With r2SCAN+D4, we obtain for wurtzite silicon carbide (remark: doubtful: it includes the strain energy of another functional's geometry) a formation energy of -0.38 eV per atom. When SiC (phase not stated) is measured, the formation enthalpy is -15 kcal/mol (298 K).
Calculations on zinc metastannate (R3c, no. 161) with DFT (PBE) yield an electron effective mass of 0.17 electron masses.
Calculations on HfZrTiN3 (P3m1, no. 156) (in the unit cell of HfZrVN3) with AM05 yield a density of states within about 0.2 eV of the Fermi level of 0.313 states/eV per atom.
With DFT-LDA, we obtain for MgPt3N3F3 (Pm) (-2% biaxial strain in the (001) plane) a volume of 12.4 Å³ per atom.
Calculations on Sc2PI3 (P4/mmm, no. 123) with DFT (PBE) yield an elastic constant C33 of 124.8 GPa, an elastic constant C44 of 16.04 GPa, a Poisson's ratio (Hill average) of 0.251, a longitudinal speed of sound in a polycrystal of 4.211 km/s, a transverse speed of sound in a polycrystal of 2.428 km/s and an elastic Debye temperature of 257.4 K.
With vdW-DF-cx, we obtain for NbReS3Te (P3m1, no. 156) a density of states within about 0.2 eV of the Fermi level of 0.612 states/eV per atom.
With PBE+D3(BJ), we obtain for phosphorus (Cmce, no. 64) a lattice constant a of 3.328 Å, a lattice constant b of 10.19 Å, a lattice constant c of 4.159 Å, a density of 2.916 g/cm³, a mean distance to the nearest neighbour of 2.231 Å and a shortest distance from P to its first shell of neighbours of 2.231 Å. Experiment gives it a = 3.31 Å (A17, 293 K, on the paper's own axes) and a density of 2.69 g/cm³ (A17, 293 K).
Calculations on hexagonal cesium magnesium chloride (P63/mmc, no. 194) with DFT (PBE) yield a lowest optical phonon at the zone centre (negative if imaginary) of 30.05 cm⁻¹ and a mean electronic relative permittivity of 2.624.
With r2SCAN meta-GGA, we obtain for LiAgV2F8 (Cmcm, no. 63) a largest spin moment on one atom of 1.900 μB.
With revTPSS, we obtain for CaCu5-type lanthanum pentanickel a magnetic moment of 0.25 μB per atom.
Calculations on barium monosilicide (Cmcm, no. 63) (pressurized to 0.5 GPa) with DFT (PBE) (remark: doubtful) yield a mean Fermi velocity of 3.053 10⁵ m/s.
With PW91, we obtain for cubic CsO4Cl ((001) in-plane biaxial strain of +2.4%, no out-of-plane cell relaxation) (remark: without LO-TO splitting) a highest zone-center phonon of 996 cm⁻¹.
Calculations on Ba2SnPbO6 (P4/mmm, no. 123) (P4/mmm-ordered, unlike-pair fraction 33%) with r2SCAN meta-GGA yield an energy relative to the Fm-3m order of 6.007 meV/atom.
Calculations on WRh3 (P63/mmc) with DFT (PBE) yield a formation energy of -0.28 eV per atom.
With DFT-LDA, we obtain for CoVSe4 (Cmmm, no. 65) (pressurized to 2.5 GPa) a volume of 17.7 Å³ per atom.
With PET-OMat-S (machine-learned potential), we obtain for W3Ta5 (Cmm2) a lowest optical phonon at the zone centre (negative if imaginary) of 33.39 cm⁻¹.
Calculations on RuPtPdNi (Pmmm, no. 47) with DFT (PBEsol) yield a density of states within about 0.2 eV of the Fermi level of 1.493 states/eV per atom and a mean Fermi velocity of 3.028 10⁵ m/s.
Calculations on CaNi2P2 (I4/mmm, no. 139) (+3.6% strain along [001], no Poisson relaxation) with MACE-MPA-0 (machine-learned potential) yield an energy relative to the unstrained cell of 8.828 meV/atom and a uniaxial stress, positive in tension of 4.824 GPa.
With DFT (PBE), we obtain for LiGaAs2O7 (C2) a calculated smallest direct gap of 2.633 eV.
With DFT (PBE), we obtain for Pb2TaTiO6 (Fm-3m) (remark: doubtful: it includes the strain energy of another functional's geometry) a formation energy of -2.16 eV per atom.
Calculations on InAl5N6 (Cm, no. 8) ((100) biaxial strain, ε = -1.2%) with CHGNet 0.3.0 (machine-learned potential) yield an energy relative to the unstrained cell of 2.442 meV/atom and a mean in-plane stress, positive in tension of -2.898 GPa.
With PET-MAD-S 1.6 (machine-learned potential), we obtain for Ta3VO10 (P-4) a shear modulus (Hill average) of 49.74 GPa, a Young's modulus (Hill average) of 116.4 GPa, an elastic constant C11 of 139.0 GPa, an elastic constant C12 of -2.20 GPa, an elastic constant C13 of 29.99 GPa and an elastic constant C33 of 139.2 GPa.
Calculations on BaSbCl (Cc, no. 9) (+1.5% axial strain in the [010] direction) with DFT (PBE) (remark: doubtful; without LO-TO splitting) yield a highest zone-center phonon of 124 cm⁻¹.
With TPSS, we obtain for yttrium fluoride (P-3m1, no. 164) (pressurized to 12 GPa) a calculated smallest direct gap of 8.182 eV.
With PBE+U, we obtain for Rb2LiCr3F12 (R-3m, no. 166) a lattice constant a of 7.357 Å and a lattice constant c of 17.93 Å.
With DFT (PBEsol), we obtain for RhPtO4 (Cmmm, no. 65) (-0.75% axial strain in the [010] direction) a calculated band gap of 0.00 eV.
With MACE-MPA-0 (machine-learned potential), we obtain for Cu5Ge2 (R-3m) a formation energy of 0.06 eV per atom.
With DFT (PBE), we obtain for ScGaO3 (R32, no. 155) ((0001) biaxial strain, ε = -2.4%) a volume of 10.7 Å³ per atom.
With DFT (PBEsol), we obtain for MnAu (C2/m, no. 12) ((100) in-plane biaxial strain of -1.5%, no out-of-plane cell relaxation) a magnetic moment of 0.00 μB per atom.
Calculations on lithium aluminate (P3m1, no. 156) with WC yield a calculated smallest direct gap of 1.956 eV.
Calculations on BiScAl2O6 (R3, no. 146) with revPBE (remark: doubtful: it includes the strain energy of another functional's geometry) yield a formation energy of -2.44 eV per atom.
Calculations on LaScAl2O6 (Imm2) (at 3 GPa) with r2SCAN+rVV10 yield a calculated smallest direct gap of 4.235 eV.